Ac1 Co1 Ir1 O6 (P312) by r2SCAN+U -> mean electron effective mass 3.60 m_e
NH4CH2O2N (Ibam) by r2SCAN+rVV10 -> mean electron effective mass 0.66 m_e
CdNiF4 (Cmmm) by r2SCAN+U -> mean electron effective mass 0.49 m_e
Rb6NpO6 (R-3) by DFT (r2SCAN) -> mean electron effective mass 1.40 m_e
NaDyS2 (R-3m) by DFT (r2SCAN) -> mean electron effective mass 0.54 m_e
Br5 Cs2 I1 Re1 (I4mm) by r2SCAN+rVV10 -> mean electron effective mass 2.60 m_e
Na4Pa3NpN8 (R-3m) by DFT (r2SCAN) -> mean electron effective mass 6.40 m_e
TbWB4 (Pbam) by DFT (r2SCAN) -> mean electron effective mass 0.50 m_e
Ba6 Bi3 P1 (P2$_{1}$/c) by r2SCAN+rVV10 -> mean electron effective mass 0.21 m_e
RhGeSbO6 (P-31c) by DFT (r2SCAN) -> mean electron effective mass 1.20 m_e
Ba2 Co1 Cs1 O4 (Cmcm) by r2SCAN+U -> mean electron effective mass 36.00 m_e
Fe3B7O13I (R3c) by r2SCAN+U -> mean electron effective mass 32.00 m_e
Ba1 Cu1 Nd2 O5 (P4/mbm) by DFT (r2SCAN) -> mean electron effective mass 8.80 m_e
C2 Cl2 O4 Pb2 (C2/m) by DFT (r2SCAN) -> mean electron effective mass 3.50 m_e
As1 P4 Y1 (P2$_{1}$/m) by DFT (r2SCAN) -> mean electron effective mass 0.47 m_e
Cu4GeS4 (P21/c) by DFT (r2SCAN) -> mean electron effective mass 0.19 m_e